Simulation summary

Q: What does EV93 give for RbVCl6 (F-43m, No. 216) (remark: doubtful)?
A: The average ε∞ is 3.188 and the static refractive index n(0) averaged over directions is 1.785.

Task: estimate the HSE06+D3(BJ) result for InGa5Se5S (Cm, No. 8) (at 2 GPa).
Answer: calculated band gap 1.51 eV

Task: estimate the r2SCAN result for cubic antiperovskite Ni3CuN.
Answer: electronic DOS in a window of about ±0.2 eV centered on the Fermi energy 0.948 states/eV per atom

Task: estimate the HSE06 result for YGa (Cmcm, No. 63).
Answer: lowest q = 0 optical phonon frequency ν_opt (minus sign if imaginary) 97.92 cm-1

Task: estimate the LAK result for ScHfIr2 (I4/mmm, No. 139).
Answer: calculated band gap 0.00 eV

Q: What does r2SCAN0+SOC give for K2CaSn2S4 (C2/m, No. 12) (+1.2% biaxial strain in the (100) plane)?
A: The calculated lowest direct band-gap energy E_dir is 2.396 eV.

Q: What does HSE06 give for TiRuAl (Cmcm)?
A: The electronic DOS in a window of about ±0.2 eV centered on the Fermi energy is 0.419 states/eV per atom.

Q: What does r2SCAN give for SiO2 (Ibam) (-3.6% uniaxial strain along [100])?
A: The lowest q = 0 optical phonon frequency ν_opt (minus sign if imaginary) is -39.81 cm-1, the average ε∞ is 2.398 and the static refractive index n(0) averaged over directions is 1.548.
Experimentally, unstrained SiO2 (phase not stated) has an electronic permittivity of 2.3 (square of refractive index). Experimentally, unstrained SiO2 (quartz, P3121) has a refractive index of 1.553 (at 589.3 nm, 293 K).

Q: What does LDA give for AlSiCN (P3m1) (+3% biaxial strain in the (11-20) plane)?
A: The mean atomic volume is 10.6 Å³ per atom.

Q: What does HSE06 give for NaBaAgSnSe4 (I-4, No. 82)?
A: The calculated lowest direct band-gap energy E_dir is 2.150 eV and the hole conductivity effective mass (directional harmonic mean) is 0.785 m_0.

Q: What does PET-OMat-S (machine-learned potential) give for W2Al (I4/mcm, No. 140)?
A: The K0 is 219 GPa.

Task: estimate the HSE06 result for BaCaGeBi (Pmmm, No. 47) (on the lattice of BaCaSnBi).
Answer: calculated band gap 0.00 eV